First-principles data

- polar orthorhombic (Pca21) HfO2 with Ce on 6.25% of the cation sites, clamped to the polar phase's (001) plane at +2% biaxial strain, in its own lowest orientation, one quasi-random Hf30Ce2O64 cell: r2SCAN+rVV10 effective coordination of Ce atoms 6.7, d<sub>mean</sub>(Ce), bond length 2.273 Å, effective coordination of Hf atoms 6.6, d<sub>mean</sub>(Hf), bond length 2.141 Å, effective coordination of O atoms 3.3, d<sub>mean</sub>(O), bond length 2.147 Å